First-principles data

r2SCAN+rVV10 predicts that IrAsS [#29] has a ΔHf of -0.7 eV/atom.
r2SCAN gives BiBaK [#189] a ΔHf of -0.9 eV/atom.
r2SCAN+D4 predicts that orthorhombic BiSbSe3 has a ΔHf of -0.4 eV/atom.
rev-vdW-DF2 gives rhombohedral CsGeBr3 [R3m] a ΔHf of -1.2 eV/atom.